[r2SCAN] 9R copper: absorption cross section per unit volume of a small sphere in water from 400 to 700 nm = 23 μm²/μm³, absorption cross section per unit volume of a small sphere in water from 700 to 1350 nm = 3.2 μm²/μm³
[r2SCAN] Sr2Pt3AgSi4 (P-4m2): absorption cross section per unit volume of a small sphere in water from 400 to 700 nm = 31 μm²/μm³, absorption cross section per unit volume of a small sphere in water from 700 to 1350 nm = 5.2 μm²/μm³
[r2SCAN] Ba3Ni(CN)3 (P63/m): absorption cross section per unit volume of a small sphere in water from 400 to 700 nm = 29 μm²/μm³, absorption cross section per unit volume of a small sphere in water from 700 to 1350 nm = 4.3 μm²/μm³
[r2SCAN] La2YCu2 (P4/mbm): absorption cross section per unit volume of a small sphere in water from 400 to 700 nm = 27 μm²/μm³, absorption cross section per unit volume of a small sphere in water from 700 to 1350 nm = 4.1 μm²/μm³
[r2SCAN] Ca3Ni2Ge7 (Cmmm): absorption cross section per unit volume of a small sphere in water from 400 to 700 nm = 17 μm²/μm³, absorption cross section per unit volume of a small sphere in water from 700 to 1350 nm = 4.9 μm²/μm³
[r2SCAN] strontium monofluoride (Fddd): absorption cross section per unit volume of a small sphere in water from 400 to 700 nm = 43 μm²/μm³, absorption cross section per unit volume of a small sphere in water from 700 to 1350 nm = 21 μm²/μm³
[r2SCAN] Ca2Ir4GaGe3 (P-4m2): absorption cross section per unit volume of a small sphere in water from 400 to 700 nm = 19 μm²/μm³, absorption cross section per unit volume of a small sphere in water from 700 to 1350 nm = 5.6 μm²/μm³
[r2SCAN] La2Ir4GaP3 (P-4m2): absorption cross section per unit volume of a small sphere in water from 400 to 700 nm = 13 μm²/μm³, absorption cross section per unit volume of a small sphere in water from 700 to 1350 nm = 6.3 μm²/μm³
[r2SCAN] RhPd2Al4 (Cmmm): absorption cross section per unit volume of a small sphere in water from 400 to 700 nm = 29 μm²/μm³, absorption cross section per unit volume of a small sphere in water from 700 to 1350 nm = 6.1 μm²/μm³
[r2SCAN] Au2GaBi (Pmmn): absorption cross section per unit volume of a small sphere in water from 400 to 700 nm = 14 μm²/μm³, absorption cross section per unit volume of a small sphere in water from 700 to 1350 nm = 2.5 μm²/μm³
[r2SCAN] La2AgAu3Sn4 (P-4m2): absorption cross section per unit volume of a small sphere in water from 400 to 700 nm = 15 μm²/μm³, absorption cross section per unit volume of a small sphere in water from 700 to 1350 nm = 5.4 μm²/μm³
[r2SCAN] PdAu3Al (C2/m): absorption cross section per unit volume of a small sphere in water from 400 to 700 nm = 23 μm²/μm³, absorption cross section per unit volume of a small sphere in water from 700 to 1350 nm = 3.0 μm²/μm³